Relaxed structures from a DFT study of a Si vacancy near the interface of HfO2 on Si(001)

They can include metastable forms and reference structures, such as a clean host or a free molecule. Learned potentials proposed many of the starting structures, and made any amorphous part.

A periodic cell (H4Hf39O90Si103, charge -4), relaxed in r2SCAN:
236
Lattice="10.8885 0 0 0 10.8885 0 -0.3885 -0.5417 31.6355" pbc="T T T"
O 1.178 9.079 0.087
O 1.175 4.107 0.303
Si 8.026 8.844 0.432
Si 10.686 9.958 0.44
Si 5.351 10.743 0.416
Si 2.339 2.972 0.577
Si 10.868 5.165 0.707
Si 2.342 8.096 0.69
Si 7.407 3.171 0.785
Si 5.912 5.085 0.775
Si 1.044 1.109 1.643
Si 3.899 9.46 1.816
Si 6.527 1.302 1.897
Si 3.974 4.098 1.907
Si 6.925 6.967 1.857
Si 9.295 3.99 1.954
Si 1.098 6.726 2.071
Si 8.02 10.614 2.942
Si 2.515 -0.032 3.149
Si 10.589 8.338 3.08
Si 10.687 2.509 3.155
Si 5.315 8.11 3.182
Si 5.212 2.669 3.293
Si 2.571 5.382 3.296
Si 8.084 5.502 3.311
Si 9.269 1.151 4.453
Si 1.159 3.954 4.542
Si 1.181 9.449 4.534
Si 6.635 9.532 4.522
Si 3.846 1.295 4.602
Si 6.655 4.059 4.577
Si 3.945 6.767 4.593
Si 9.46 6.883 4.592
Si 5.26 -0.057 5.925
Si 10.693 -0.079 5.894
Si 8.021 2.623 5.871
Si 10.749 5.403 5.909
Si 2.562 8.13 5.927
Si 7.983 8.155 5.914
Si 2.508 2.655 5.966
Si 5.287 5.394 5.962
Si 9.37 4.02 7.245
Si 1.139 1.288 7.296
Si 6.633 1.311 7.286
Si 3.903 4.027 7.317
Si 1.223 6.739 7.308
Si 6.655 6.781 7.296
Si 3.915 9.474 7.302
Si 9.349 9.476 7.311
Si 2.534 -0.059 8.635
Si 8.027 5.397 8.614
Si 7.99 -0.046 8.675
Si 5.279 2.664 8.668
Si 10.709 2.683 8.653
Si 2.567 5.394 8.702
Si 5.277 8.117 8.664
Si 10.72 8.101 8.66
Si 3.882 1.294 10.017
Si 9.357 1.333 10.03
Si 6.664 4.066 9.988
Si 9.371 6.726 10.035
Si 1.206 9.471 10.017
Si 6.615 9.476 10.047
Si 1.183 4.022 10.052
Si 3.946 6.757 10.059
Si -0.138 -0.029 11.349
Si 5.227 -0.05 11.388
Si 2.548 2.651 11.402
Si 8.016 2.735 11.358
Si 5.318 5.377 11.392
Si 10.742 5.395 11.423
Si 2.567 8.122 11.385
Si 7.966 8.07 11.366
Si 6.573 1.419 12.641
Si 9.361 9.474 12.613
Si 3.955 3.997 12.736
Si 1.196 1.301 12.806
Si 9.378 4.044 12.808
Si 1.272 6.734 12.768
Si 6.644 6.711 12.818
Si 3.889 9.469 12.807
Si 7.988 0.034 13.776
Si 10.705 8.126 13.934
Si 5.272 2.67 14.132
Si 2.678 5.377 14.087
Si 5.236 8.064 14.135
Si 2.543 -0.045 14.191
Si -0.113 2.711 14.172
Si 8.014 5.361 14.204
Si 6.682 9.604 15.139
Si 9.227 1.305 15.283
Si 9.495 6.765 15.4
Si 1.108 9.407 15.414
Si 1.333 4.089 15.526
Si 3.966 1.285 15.578
Si 6.598 4.006 15.593
Si 3.948 6.685 15.632
Si 8.134 8.349 16.374
Si 10.33 10.598 16.509
Si 2.004 7.605 16.603
Si 5.566 -0.021 16.726
Si 7.68 2.277 16.747
Si 0.362 5.875 16.683
Si 2.932 2.964 16.879
Si 5.165 5.183 17.081
O 9.188 9.487 17.196
O 6.635 1.104 17.342
O 7.035 7.642 17.324
O 4.059 4.001 17.615
H 8.39 2.831 17.932
O 10.616 0.421 17.997
H 2.23 8.073 17.994
O 5.032 9.878 17.974
O -0.019 5.421 18.209
O 2.376 2.345 18.312
O 5.767 5.75 18.52
Hf 5.99 8.001 18.971
Hf 9.234 10.234 19.263
Hf 0.996 1.396 19.425
O 7.708 9.004 19.409
O 3.922 7.897 19.588
O 1.687 10.304 19.552
Hf 3.695 10.003 19.688
O 10.586 2.847 19.784
O 8.095 0.901 19.874
O 4.328 1.076 19.934
Hf 10.133 4.873 19.941
O 8.597 6.171 19.865
O 5.964 3.025 20.045
Hf 3.924 3.183 20.148
O 10.106 8.765 20.309
Hf 6.826 4.979 20.411
O 2.477 4.582 20.482
O 8.505 3.79 20.623
O 5.481 9.758 20.648
O 6.516 7.143 20.711
O 10.492 0.389 20.767
Hf 6.254 0.917 20.761
O 4.813 5.086 21.035
O 2.079 1.983 21.059
Hf 3.354 6.641 21.136
Hf 8.368 7.865 21.157
Hf 9.225 2.027 21.354
O 0.343 5.295 21.546
Hf 0.865 9.606 21.475
O 1.527 7.667 21.585
O 2.96 10.089 21.637
O 7.611 9.93 21.897
O 7.333 1.957 22.167
O 4.021 2.926 22.221
Hf 1.677 3.826 22.276
O 4.436 7.685 22.34
O 9.145 6.391 22.434
O 6.901 5.003 22.473
O 5.25 0.525 22.646
O -0.219 2.841 22.558
Hf 3.202 0.902 22.727
Hf 5.693 9.156 22.763
O 3.044 5.454 22.946
O 10.204 8.768 22.868
Hf 0.171 6.784 23.006
Hf 5.03 4.559 23.21
O 7.406 7.99 23.24
O 1.081 -0.209 23.256
O 9.231 0.79 23.401
O 2.043 2.284 23.685
Hf 8.628 9.777 23.709
Hf 7.832 6.04 24.022
Hf 0.215 1.506 24.097
Hf 6.804 1.519 24.08
O 0.874 5.063 24.072
O 6.041 3.287 24.34
O 1.663 7.747 24.36
O 6.671 10.387 24.431
O 3.315 -0.218 24.485
O 5.723 6.022 24.534
O 9.945 6.678 24.846
O 4.967 8.62 24.779
Hf 2.639 6.002 24.971
O 3.678 4.24 25.128
O 8.552 4.453 25.218
Hf 1.676 9.599 25.286
O 5.133 1.397 25.595
O 0.258 2.881 25.558
O 8.874 9.646 25.692
O 0.734 0.423 25.805
O 8.007 1.546 25.758
Hf 10.523 4.829 25.788
O 7.655 7.078 25.843
Hf 4.79 10.322 25.909
Hf 5.689 7.305 26.139
Hf 4.357 3.001 26.482
O 3.678 6.845 26.519
O 1.424 5.684 26.561
Hf 9.424 7.803 26.576
O 0.359 8.722 26.726
O 3.065 9.535 26.791
Hf 7.792 3.317 26.854
O 5.929 4.204 26.903
O 6.24 9.251 27.044
Hf 8.006 -0.113 27.307
Hf 0.469 1.836 27.392
O 2.489 2.714 27.397
O 9.772 3.406 27.363
O 9.894 6.02 27.518
O 4.495 0.375 27.945
O 9.814 0.516 27.895
O 7.083 1.734 28.004
Hf 2.352 6.687 28.155
O 6.154 6.776 28.169
O 8.878 8.929 28.186
O 1.422 0.239 28.588
O 7.832 4.356 28.74
O 3.677 5.298 28.727
Hf -0.073 9.73 28.741
O 4.73 2.977 28.794
Hf 5.853 4.921 28.905
Hf 3.153 9.959 28.855
O 1.665 8.483 28.992
O 0.501 2.993 29.118
Hf 10.072 4.649 29.05
O 6.954 -0.389 29.178
Hf 2.474 3.634 29.223
O 1.192 5.386 29.188
O 4.395 8.468 29.242
Hf 5.646 1.198 29.312
Hf 6.424 8.527 29.279
O 7.69 7.615 30.543
O 10.133 10.023 30.537
O 4.389 -0.007 30.609
O 2.728 2.405 30.758
O 5.455 4.914 30.818
H 7.178 2.307 30.908
O 9.797 5.095 30.942
H 2.641 6.861 31.187
O 6.148 9.156 31.497

A periodic cell (H4Hf39O90Si103, charge -3, net moment 1 μB), relaxed in r2SCAN:
236
Lattice="10.8885 0 0 0 10.8885 0 -0.3885 -0.5417 31.6355" pbc="T T T"
Si 7.99 8.607 0.244
O 1.053 9.173 0.16
O 1.212 4.161 0.295
Si 10.653 10.214 0.402
Si 5.374 10.658 0.392
Si 2.369 3.013 0.576
Si 10.871 5.178 0.701
Si 2.233 8.172 0.694
Si 7.428 3.135 0.758
Si 5.895 5.018 0.774
Si 1.107 1.193 1.624
Si 6.877 6.885 1.822
Si 3.879 9.453 1.804
Si 6.595 1.232 1.853
Si 9.303 3.982 1.938
Si 3.994 4.084 1.91
Si 1.046 6.755 2.082
Si 2.514 -0.019 3.133
Si 10.72 2.538 3.146
Si 5.316 8.092 3.148
Si 8.127 10.672 3.072
Si 10.513 8.286 3.21
Si 5.246 2.614 3.265
Si 2.575 5.401 3.281
Si 8.071 5.476 3.292
Si 9.328 1.224 4.521
Si 1.181 3.965 4.534
Si 1.168 9.47 4.53
Si 6.663 9.492 4.505
Si 3.867 1.27 4.591
Si 6.658 4.036 4.559
Si 3.945 6.779 4.582
Si 9.427 6.803 4.656
Si 5.285 -0.079 5.907
Si 10.715 -0.065 5.922
Si 2.531 2.649 5.946
Si 8.023 2.647 5.899
Si 5.285 5.385 5.936
Si 10.761 5.365 5.937
Si 2.556 8.138 5.914
Si 7.976 8.127 5.936
Si 1.168 1.297 7.301
Si 6.643 1.298 7.278
Si 3.91 4.023 7.301
Si 9.376 4.013 7.277
Si 1.224 6.742 7.3
Si 6.641 6.761 7.298
Si 3.924 9.469 7.288
Si 9.352 9.471 7.305
Si 2.555 -0.059 8.631
Si 8.026 5.397 8.623
Si 7.996 -0.054 8.674
Si 5.285 2.658 8.655
Si 10.721 2.672 8.663
Si 2.571 5.39 8.689
Si 5.27 8.107 8.659
Si 10.721 8.1 8.656
Si 3.893 1.294 10.012
Si 9.367 1.321 10.027
Si 1.19 4.021 10.047
Si 6.666 4.056 9.983
Si 9.369 6.73 10.032
Si 1.214 9.471 10.002
Si 6.616 9.466 10.035
Si 3.943 6.75 10.052
Si -0.128 -0.036 11.35
Si 5.236 -0.057 11.386
Si 2.554 2.65 11.401
Si 8.023 2.726 11.354
Si 5.317 5.371 11.388
Si 10.738 5.392 11.417
Si 2.567 8.121 11.378
Si 7.964 8.067 11.37
Si 6.583 1.409 12.638
Si 9.364 9.47 12.609
Si 3.952 4.002 12.736
Si 1.201 1.3 12.802
Si 9.377 4.04 12.803
Si 1.26 6.74 12.753
Si 6.639 6.706 12.815
Si 3.89 9.465 12.798
Si 7.994 0.028 13.795
Si 10.702 8.126 13.952
Si 5.279 2.672 14.134
Si 2.667 5.384 14.092
Si 5.233 8.063 14.14
Si 2.549 -0.049 14.195
Si -0.113 2.707 14.171
Si 8.011 5.354 14.208
Si 6.686 9.59 15.148
Si 9.238 1.303 15.294
Si 9.485 6.757 15.411
Si 1.118 9.404 15.428
Si 1.326 4.082 15.523
Si 3.969 1.287 15.573
Si 6.601 4.005 15.604
Si 3.938 6.694 15.636
Si 8.128 8.339 16.407
Si 10.332 10.593 16.536
Si 1.997 7.601 16.633
Si 5.565 -0.024 16.738
Si 0.353 5.862 16.702
Si 7.688 2.277 16.767
Si 2.926 2.957 16.884
Si 5.157 5.187 17.094
O 9.187 9.481 17.202
O 6.644 1.097 17.337
O 7.013 7.64 17.332
O 4.049 4.002 17.595
O 10.601 0.422 18.01
H 8.393 2.825 17.955
H 2.2 8.045 18.033
O 5.02 9.881 17.969
O -0.016 5.416 18.223
O 2.361 2.331 18.296
O 5.749 5.752 18.527
Hf 5.979 8.004 19.001
Hf 9.226 10.239 19.288
Hf 0.993 1.403 19.445
O 7.707 9.001 19.407
O 1.679 10.305 19.547
O 3.914 7.899 19.581
Hf 3.686 10.009 19.699
O 10.576 2.849 19.78
O 8.089 0.909 19.879
O 4.331 1.076 19.927
O 8.588 6.166 19.857
O 5.969 3.025 20.044
Hf 10.124 4.872 19.962
Hf 3.931 3.184 20.179
O 10.104 8.763 20.311
Hf 6.828 4.973 20.432
O 2.477 4.579 20.479
O 8.505 3.789 20.645
O 5.483 9.748 20.636
O 6.516 7.138 20.723
O 10.487 0.39 20.774
Hf 6.251 0.912 20.774
O 4.812 5.082 21.042
O 2.08 1.985 21.061
Hf 3.343 6.638 21.139
Hf 8.369 7.865 21.167
Hf 9.217 2.023 21.375
O 0.348 5.3 21.547
Hf 0.862 9.606 21.479
O 1.524 7.669 21.575
O 2.957 10.087 21.636
O 7.615 9.932 21.888
O 7.323 1.955 22.183
O 4.024 2.919 22.228
Hf 1.674 3.834 22.285
O 4.433 7.684 22.33
O 9.146 6.387 22.426
O 6.903 4.985 22.483
O 5.24 0.511 22.641
O -0.22 2.85 22.553
Hf 3.195 0.897 22.738
Hf 5.692 9.15 22.765
O 3.036 5.459 22.941
O 10.202 8.772 22.866
Hf 0.173 6.79 23.007
O 1.083 -0.199 23.249
Hf 5.02 4.564 23.218
O 7.411 7.991 23.234
O 9.236 0.794 23.398
O 2.042 2.293 23.685
Hf 8.624 9.784 23.711
Hf 7.844 6.036 24.026
Hf 0.213 1.518 24.099
Hf 6.793 1.521 24.102
O 0.87 5.07 24.071
O 1.658 7.757 24.34
O 5.995 3.276 24.359
O 6.671 10.386 24.425
O 3.311 -0.208 24.486
O 5.738 6.021 24.518
O 9.946 6.686 24.841
O 4.96 8.626 24.756
Hf 2.624 6.018 24.979
O 3.68 4.268 25.119
O 8.555 4.457 25.229
Hf 1.66 9.607 25.274
O 0.259 2.901 25.548
O 5.139 1.38 25.615
O 8.855 9.656 25.693
O 0.74 0.444 25.796
O 8.002 1.556 25.763
Hf 10.534 4.851 25.796
O 7.662 7.089 25.833
Hf 4.773 10.312 25.91
Hf 5.686 7.294 26.109
Hf 4.381 3.021 26.458
O 3.676 6.87 26.5
O 1.43 5.712 26.575
Hf 9.426 7.813 26.574
O 0.353 8.748 26.689
O 3.041 9.545 26.785
Hf 7.82 3.318 26.878
O 5.959 4.196 26.906
O 6.204 9.216 27.048
Hf 8.019 -0.114 27.323
Hf 0.488 1.868 27.379
O 2.512 2.733 27.38
O 9.802 3.438 27.369
O 9.898 6.043 27.523
O 9.82 0.555 27.858
O 4.502 0.346 27.955
O 7.11 1.723 28.031
O 6.102 6.746 28.108
Hf 2.418 6.734 28.185
O 8.917 8.958 28.18
O 1.435 0.27 28.555
O 3.708 5.295 28.709
Hf -0.076 9.765 28.711
O 4.752 2.962 28.779
O 7.85 4.352 28.752
Hf 3.114 9.982 28.845
Hf 5.877 4.908 28.916
O 1.609 8.518 29
O 0.531 3.018 29.113
Hf 10.118 4.681 29.054
O 6.929 -0.437 29.165
Hf 2.505 3.646 29.214
O 1.23 5.415 29.191
O 4.249 8.352 29.151
Hf 6.282 8.494 29.208
Hf 5.659 1.182 29.31
O 7.536 7.415 30.354
O 10.142 10.199 30.484
O 4.404 -0.085 30.591
O 2.748 2.407 30.752
O 5.416 4.858 30.82
H 7.221 2.274 30.887
O 9.804 5.127 30.943
H 2.48 6.942 31.162
O 6.106 9.018 31.443

A periodic cell (H4Hf39O90Si103, charge -3, net moment 1 μB), relaxed in r2SCAN:
236
Lattice="10.8885 0 0 0 10.8885 0 -0.3885 -0.5417 31.6355" pbc="T T T"
O 1.485 9.323 0.091
O 1.213 4.156 0.262
Si 7.669 8.612 0.431
Si 5.245 10.716 0.415
Si 0.178 10.259 0.531
Si 2.413 3.066 0.565
Si 7.425 3.167 0.723
Si 5.868 5.015 0.75
Si 0.008 5.201 0.68
Si 2.463 8.155 0.705
Si 1.237 1.268 1.671
Si 6.517 1.3 1.803
Si 9.314 4.005 1.905
Si 3.992 4.132 1.918
Si 6.779 6.842 1.882
Si 3.931 9.474 1.933
Si 1.124 6.781 2.011
Si 8.06 10.634 2.807
Si 10.587 8.378 2.987
Si 10.715 2.549 3.129
Si 2.553 0.006 3.203
Si 5.236 2.663 3.249
Si 5.328 8.103 3.243
Si 2.581 5.437 3.264
Si 8.105 5.495 3.286
Si 9.281 1.161 4.391
Si 1.186 3.988 4.509
Si 6.675 4.055 4.544
Si 9.5 6.901 4.532
Si 1.16 9.465 4.495
Si 6.721 9.545 4.465
Si 3.904 1.317 4.613
Si 3.933 6.781 4.612
Si 8.046 2.627 5.834
Si 5.326 -0.059 5.888
Si 10.689 -0.061 5.855
Si 2.535 2.682 5.937
Si 5.301 5.393 5.933
Si 10.761 5.417 5.873
Si 2.547 8.159 5.909
Si 8.031 8.163 5.873
Si 1.154 1.305 7.248
Si 9.385 4.031 7.208
Si 6.675 6.795 7.246
Si 6.666 1.319 7.26
Si 3.919 4.041 7.299
Si 1.222 6.756 7.283
Si 3.939 9.491 7.257
Si 9.367 9.489 7.284
Si 2.555 -0.039 8.592
Si 5.297 2.67 8.639
Si 10.723 2.694 8.617
Si 8.038 5.407 8.576
Si 5.29 8.125 8.622
Si 10.728 8.116 8.64
Si 8.009 -0.039 8.655
Si 2.574 5.41 8.674
Si 3.895 1.305 9.987
Si 9.378 1.343 9.999
Si 1.193 4.031 10.02
Si 6.677 4.076 9.957
Si 9.373 6.738 10.004
Si 3.958 6.77 10.024
Si 1.225 9.488 9.979
Si 6.622 9.481 10.014
Si -0.119 -0.019 11.328
Si 8.029 2.742 11.333
Si 7.968 8.076 11.347
Si 5.236 -0.046 11.366
Si 2.557 2.662 11.379
Si 5.324 5.386 11.366
Si 10.742 5.401 11.395
Si 2.578 8.138 11.357
Si 6.587 1.422 12.618
Si 9.369 9.483 12.585
Si 3.956 4.014 12.716
Si 1.266 6.753 12.731
Si 1.207 1.312 12.787
Si 9.381 4.051 12.787
Si 6.643 6.719 12.798
Si 3.894 9.477 12.787
Si 7.995 0.036 13.779
Si 10.706 8.137 13.934
Si 5.279 2.681 14.12
Si 2.669 5.393 14.076
Si 5.235 8.072 14.128
Si 2.549 -0.039 14.185
Si -0.111 2.717 14.158
Si 8.013 5.365 14.194
Si 6.686 9.6 15.139
Si 9.24 1.309 15.281
Si 9.487 6.769 15.397
Si 1.116 9.413 15.419
Si 1.328 4.093 15.512
Si 3.97 1.296 15.566
Si 6.6 4.015 15.592
Si 3.94 6.701 15.625
Si 8.126 8.347 16.399
Si 10.328 10.599 16.534
Si 1.997 7.607 16.622
Si 5.564 -0.018 16.735
Si 0.35 5.869 16.695
Si 7.688 2.284 16.753
Si 2.924 2.965 16.88
Si 5.157 5.194 17.089
O 9.182 9.487 17.201
O 6.645 1.105 17.329
O 7.012 7.648 17.328
O 4.047 4.01 17.591
H 8.393 2.831 17.941
O 10.595 0.426 18.011
H 2.208 8.054 18.02
O 5.022 9.889 17.971
O -0.026 5.421 18.214
O 2.354 2.342 18.294
O 5.747 5.758 18.526
Hf 5.98 8.005 19
Hf 9.22 10.241 19.29
Hf 0.988 1.406 19.443
O 7.703 9 19.411
O 3.914 7.905 19.589
O 1.676 10.31 19.551
Hf 3.684 10.014 19.703
O 10.569 2.85 19.783
O 8.075 0.906 19.887
O 4.32 1.083 19.93
O 8.581 6.168 19.866
Hf 10.117 4.874 19.956
O 5.96 3.029 20.056
Hf 3.919 3.191 20.183
O 10.098 8.767 20.32
Hf 6.821 4.978 20.442
O 2.467 4.586 20.483
O 8.497 3.79 20.645
O 5.48 9.761 20.646
O 6.508 7.143 20.73
O 10.479 0.394 20.776
Hf 6.237 0.927 20.78
O 4.804 5.088 21.049
O 2.069 1.99 21.064
Hf 3.338 6.646 21.147
Hf 8.362 7.871 21.18
Hf 9.208 2.026 21.376
O 0.333 5.301 21.548
Hf 0.854 9.609 21.485
O 1.515 7.671 21.584
O 2.949 10.091 21.641
O 7.622 9.914 21.899
O 7.317 1.955 22.194
O 4.01 2.924 22.232
Hf 1.663 3.836 22.287
O 4.424 7.69 22.344
O 9.134 6.387 22.438
O 6.893 4.978 22.496
O -0.234 2.85 22.561
O 5.23 0.517 22.652
Hf 3.183 0.897 22.748
Hf 5.691 9.154 22.773
O 3.025 5.462 22.945
O 10.196 8.771 22.88
Hf 0.16 6.789 23.014
Hf 5.008 4.564 23.226
O 1.07 -0.194 23.254
O 7.402 7.985 23.253
O 9.221 0.791 23.417
O 2.03 2.295 23.691
Hf 8.617 9.778 23.733
Hf 7.834 6.031 24.04
Hf 0.2 1.52 24.106
Hf 6.789 1.511 24.113
O 0.857 5.068 24.076
O 5.961 3.258 24.37
O 1.642 7.755 24.351
O 6.668 10.381 24.418
O 3.291 -0.209 24.5
O 5.73 6.017 24.533
O 4.96 8.625 24.775
O 9.932 6.68 24.856
Hf 2.615 6.019 24.981
O 3.664 4.268 25.119
O 8.542 4.444 25.245
Hf 1.63 9.602 25.288
O 5.137 1.361 25.637
O 0.249 2.894 25.562
O 8.826 9.646 25.724
O 0.7 0.435 25.808
O 7.989 1.535 25.789
Hf 10.523 4.841 25.802
O 7.653 7.078 25.851
Hf 4.741 10.303 25.932
Hf 5.684 7.297 26.126
Hf 4.375 3.016 26.446
O 3.676 6.865 26.5
O 1.423 5.709 26.578
Hf 9.416 7.807 26.596
O 0.323 8.752 26.703
O 3.007 9.537 26.793
Hf 7.81 3.298 26.896
O 5.954 4.189 26.904
O 6.196 9.223 27.07
Hf 7.986 -0.133 27.353
Hf 0.462 1.841 27.395
O 2.501 2.701 27.37
O 9.79 3.414 27.384
O 9.893 6.027 27.532
O 9.786 0.53 27.926
O 4.464 0.323 27.974
O 7.068 1.7 28.048
O 6.129 6.749 28.145
Hf 2.419 6.73 28.181
O 8.89 8.934 28.224
O 1.386 0.242 28.598
O 3.71 5.279 28.68
O 4.735 2.954 28.771
O 7.839 4.336 28.761
Hf -0.122 9.736 28.79
Hf 5.868 4.898 28.908
Hf 3.07 9.959 28.867
O 1.57 8.485 28.987
O 0.536 3.003 29.116
Hf 10.13 4.668 29.056
O 4.213 8.324 29.127
O 6.885 -0.448 29.219
Hf 2.51 3.638 29.19
O 1.239 5.404 29.196
Hf 5.61 1.17 29.327
Hf 6.253 8.485 29.259
O 7.494 7.507 30.518
O 4.277 -0.097 30.585
O 10.172 10.065 30.634
O 2.789 2.433 30.749
O 5.395 4.895 30.809
H 7.212 2.32 30.853
O 9.807 5.144 30.93
H 2.775 6.929 31.208
O 5.894 8.994 31.469

A periodic cell (H4Hf39O90Si103, charge -3, net moment 1 μB), relaxed in r2SCAN:
236
Lattice="10.8885 0 0 0 10.8885 0 -0.3885 -0.5417 31.6355" pbc="T T T"
O 1.159 9.075 0.087
O 1.173 4.105 0.303
Si 8.035 8.858 0.44
Si 10.674 9.964 0.432
Si 5.353 10.748 0.413
Si 2.338 2.97 0.568
Si 10.867 5.164 0.704
Si 2.333 8.096 0.679
Si 7.405 3.172 0.777
Si 5.912 5.088 0.772
Si 1.039 1.106 1.635
Si 3.895 9.458 1.801
Si 6.523 1.307 1.89
Si 9.292 3.989 1.946
Si 3.971 4.1 1.899
Si 6.929 6.972 1.852
Si 1.094 6.726 2.065
Si 8.012 10.612 2.925
Si 2.511 -0.037 3.135
Si 10.682 2.506 3.143
Si 10.58 8.334 3.071
Si 5.309 8.109 3.167
Si 5.207 2.67 3.283
Si 2.567 5.38 3.285
Si 8.082 5.501 3.301
Si 9.264 1.145 4.435
Si 1.154 3.951 4.526
Si 1.177 9.444 4.518
Si 6.628 9.531 4.505
Si 3.841 1.293 4.585
Si 6.652 4.058 4.563
Si 3.941 6.765 4.577
Si 9.457 6.88 4.581
Si 5.255 -0.058 5.906
Si 10.689 -0.082 5.875
Si 8.017 2.619 5.852
Si 2.503 2.653 5.947
Si 5.282 5.392 5.944
Si 10.744 5.398 5.894
Si 2.558 8.127 5.909
Si 7.976 8.152 5.895
Si 9.363 4.016 7.225
Si 1.134 1.287 7.274
Si 6.628 1.31 7.265
Si 3.897 4.025 7.296
Si 1.218 6.737 7.287
Si 6.648 6.78 7.275
Si 3.91 9.474 7.281
Si 9.344 9.474 7.289
Si 2.53 -0.059 8.616
Si 5.274 2.663 8.649
Si 10.704 2.681 8.632
Si 8.018 5.394 8.594
Si 5.27 8.116 8.643
Si 10.713 8.1 8.639
Si 7.986 -0.048 8.655
Si 2.561 5.391 8.682
Si 3.878 1.293 9.997
Si 9.354 1.331 10.007
Si 1.178 4.019 10.031
Si 6.658 4.063 9.97
Si 9.362 6.725 10.011
Si 3.94 6.756 10.037
Si 1.2 9.471 9.993
Si 6.61 9.472 10.024
Si 10.748 -0.029 11.335
Si 8.014 2.732 11.343
Si 5.225 -0.054 11.374
Si 2.544 2.651 11.389
Si 5.311 5.377 11.378
Si 10.731 5.391 11.405
Si 2.562 8.124 11.367
Si 7.959 8.067 11.353
Si 6.575 1.412 12.629
Si 9.356 9.472 12.597
Si 3.945 4.003 12.725
Si 1.256 6.74 12.742
Si 1.193 1.301 12.793
Si 9.37 4.042 12.794
Si 6.635 6.71 12.805
Si 3.884 9.467 12.791
Si 7.987 0.029 13.787
Si 10.699 8.128 13.942
Si 5.272 2.674 14.127
Si 2.662 5.384 14.085
Si 5.229 8.066 14.133
Si 2.543 -0.047 14.187
Si -0.119 2.71 14.165
Si 8.007 5.358 14.201
Si 6.682 9.592 15.146
Si 9.234 1.303 15.289
Si 9.484 6.76 15.405
Si 1.114 9.405 15.42
Si 1.323 4.083 15.52
Si 3.965 1.287 15.569
Si 6.596 4.008 15.597
Si 3.937 6.694 15.63
Si 8.129 8.343 16.404
Si 10.333 10.597 16.534
Si 1.996 7.603 16.627
Si 5.562 -0.023 16.737
Si 0.351 5.864 16.701
Si 7.683 2.279 16.76
Si 2.925 2.958 16.884
Si 5.157 5.189 17.092
O 9.187 9.484 17.201
O 6.639 1.1 17.335
O 7.017 7.644 17.334
O 4.047 4.005 17.591
H 8.389 2.828 17.948
O 10.609 0.421 18.011
H 2.207 8.051 18.025
O 5.023 9.883 17.974
O -0.016 5.417 18.222
O 2.362 2.329 18.296
O 5.75 5.752 18.527
Hf 5.984 8.003 19.004
Hf 9.236 10.235 19.288
Hf 1.002 1.401 19.449
O 7.713 9 19.412
O 3.919 7.897 19.592
O 1.686 10.303 19.554
Hf 3.693 10.008 19.705
O 10.585 2.847 19.79
O 8.098 0.905 19.88
O 4.34 1.074 19.936
O 8.595 6.166 19.865
O 5.976 3.026 20.05
Hf 10.131 4.871 19.965
Hf 3.941 3.181 20.199
O 10.111 8.761 20.317
Hf 6.833 4.972 20.436
O 2.485 4.578 20.495
O 5.488 9.744 20.644
O 8.512 3.79 20.652
O 6.52 7.137 20.726
O 10.494 0.388 20.778
Hf 6.261 0.901 20.776
O 2.091 1.983 21.069
O 4.82 5.08 21.055
Hf 3.355 6.638 21.151
Hf 8.374 7.864 21.17
Hf 9.226 2.022 21.377
Hf 0.869 9.603 21.488
O 0.351 5.297 21.555
O 1.533 7.666 21.593
O 2.965 10.086 21.643
O 7.617 9.932 21.895
O 7.329 1.951 22.18
O 4.04 2.914 22.247
Hf 1.678 3.831 22.296
O 4.44 7.685 22.347
O 9.15 6.39 22.435
O 6.909 4.998 22.489
O -0.213 2.844 22.565
O 5.249 0.505 22.651
Hf 3.2 0.891 22.751
Hf 5.699 9.151 22.78
O 10.21 8.77 22.873
O 3.049 5.454 22.956
Hf 0.175 6.787 23.019
Hf 5.037 4.562 23.236
O 7.417 7.993 23.243
O 1.092 -0.202 23.256
O 9.243 0.791 23.396
O 2.047 2.287 23.695
Hf 8.634 9.782 23.717
Hf 7.842 6.043 24.034
Hf 0.22 1.507 24.108
Hf 6.8 1.52 24.096
O 0.879 5.063 24.078
O 6.052 3.293 24.367
O 1.665 7.749 24.366
O 6.684 10.386 24.437
O 3.315 -0.223 24.498
O 5.732 6.03 24.542
O 4.975 8.623 24.785
O 9.948 6.68 24.85
Hf 2.644 6.007 24.983
O 3.686 4.246 25.133
O 8.56 4.456 25.221
Hf 1.678 9.595 25.304
O 5.131 1.394 25.592
O 0.265 2.883 25.566
O 8.889 9.649 25.696
O 0.735 0.42 25.81
O 8.016 1.548 25.757
Hf 10.529 4.829 25.795
O 7.661 7.082 25.849
Hf 4.792 10.322 25.923
Hf 5.695 7.309 26.151
Hf 4.365 3.004 26.487
O 3.683 6.851 26.525
O 1.428 5.687 26.567
Hf 9.428 7.804 26.586
O 0.367 8.717 26.742
O 3.07 9.533 26.803
Hf 7.795 3.322 26.856
O 5.933 4.215 26.907
O 6.248 9.255 27.047
Hf 8.013 -0.108 27.31
Hf 0.474 1.838 27.401
O 2.495 2.719 27.397
O 9.774 3.407 27.367
O 9.897 6.02 27.522
O 4.498 0.379 27.947
O 9.819 0.519 27.899
O 7.081 1.738 27.996
Hf 2.353 6.693 28.163
O 6.165 6.783 28.176
O 8.879 8.931 28.191
O 1.427 0.243 28.592
O 7.835 4.357 28.742
O 3.681 5.306 28.73
Hf -0.066 9.734 28.744
O 4.734 2.982 28.794
Hf 5.858 4.928 28.907
Hf 3.16 9.963 28.868
O 1.674 8.489 29.007
O 0.508 2.997 29.12
Hf 10.075 4.65 29.053
O 6.961 -0.38 29.181
Hf 2.481 3.64 29.221
O 1.194 5.39 29.192
Hf 5.651 1.205 29.312
O 4.411 8.48 29.251
Hf 6.441 8.534 29.285
O 10.126 10.036 30.536
O 4.392 0.001 30.61
O 7.705 7.626 30.555
O 2.732 2.407 30.754
O 5.453 4.92 30.818
H 7.179 2.311 30.903
O 9.794 5.099 30.943
H 2.628 6.862 31.175
O 6.159 9.168 31.502
